DFT results

BaMgFeF7 (P21/c) by r2SCAN+U → Ba 5p orbital occupancy per atom 6.0, mean energy of the filled barium 5p states measured from the valence band edge -8.67 eV, Fe 3d orbital occupancy per atom 5.5, mean energy of the filled iron 3d states measured from the valence band edge -4.99 eV, F 2p orbital occupancy per atom 5.8, mean energy of the filled fluorine 2p states measured from the valence band edge -1.92 eV
aluminum selenite (P6_3/m) by r²SCAN → Al 3p orbital occupancy per atom 0.7, mean energy of the filled aluminum 3p states measured from the valence band edge -4.55 eV, Se 4p orbital occupancy per atom 2.1, mean energy of the filled selenium 4p states measured from the valence band edge -4.66 eV, O 2p orbital occupancy per atom 5.0, mean energy of the filled oxygen 2p states measured from the valence band edge -2.61 eV
Ti6CrSn2 (P-62m) by r²SCAN → Ti 3d orbital occupancy per atom 2.9, centre of gravity of the occupied Ti 3d states with respect to the Fermi energy -1.34 eV, Cr 3d orbital occupancy per atom 5.2, centre of gravity of the occupied Cr 3d states with respect to the Fermi energy -2.05 eV, Sn 5s orbital occupancy per atom 1.4, centre of gravity of the occupied Sn 5s states with respect to the Fermi energy -7.98 eV
BaCu2Sb2 (C2/m) by r²SCAN → Sb 5p orbital occupancy per atom 4.1, centre of gravity of the occupied Sb 5p states with respect to the Fermi energy -3.05 eV
AgCrIO6 (P-31c) by r²SCAN → Ag 4d orbital occupancy per atom 9.6, centre of gravity of the occupied Ag 4d states with respect to the Fermi energy -2.02 eV, Cr 3d orbital occupancy per atom 4.0, centre of gravity of the occupied Cr 3d states with respect to the Fermi energy -2.69 eV, I 5p orbital occupancy per atom 1.5, centre of gravity of the occupied I 5p states with respect to the Fermi energy -7.45 eV
intermetallic Sc2NiPd (P4/mmm) by r²SCAN → Sc 3d orbital occupancy per atom 1.8, centre of gravity of the occupied Sc 3d states with respect to the Fermi energy -2.33 eV, Ni 3d orbital occupancy per atom 8.9, centre of gravity of the occupied Ni 3d states with respect to the Fermi energy -2.14 eV, Pd 4d orbital occupancy per atom 9.3, centre of gravity of the occupied Pd 4d states with respect to the Fermi energy -3.70 eV
intermetallic Lu2Co2Al (Immm) by r²SCAN → Al 3p orbital occupancy per atom 2.4, centre of gravity of the occupied Al 3p states with respect to the Fermi energy -2.80 eV
intermetallic Sr2RhCuZn6 (Fm-3m) by r²SCAN → Rh 4d orbital occupancy per atom 8.9, centre of gravity of the occupied Rh 4d states with respect to the Fermi energy -2.76 eV, Cu 3d orbital occupancy per atom 9.8, centre of gravity of the occupied Cu 3d states with respect to the Fermi energy -3.86 eV, Zn 3d orbital occupancy per atom 10, centre of gravity of the occupied Zn 3d states with respect to the Fermi energy -7.39 eV